Simulation summary

Task: estimate the r2SCAN+rVV10 result for the surface obtained by adsorbing 9.3 HBr per nm² on the bare (111) face of bixbyite-structured Y2O3 (1.94 nm² cell) (remark: a rebuilt layer, which a real surface needn't reach; from a provisional projection).
Answer: mean H-O ICOHP (added H bonded to 1 O) -8.82 eV and mean H-O bond order ICOBI (added H bonded to 1 O) 0.72

Task: estimate the r2SCAN+rVV10 result for an otherwise bare anatase TiO2(001) slab carrying 3.1 adsorbed HBr per nm² (1.28 nm² cell) (remark: a rebuilt layer, which a real surface needn't reach; from a provisional projection; the starting surface has a lower form).
Answer: mean H-O ICOHP (added H bonded to 1 O) -9.03 eV and mean H-O bond order ICOBI (added H bonded to 1 O) 0.71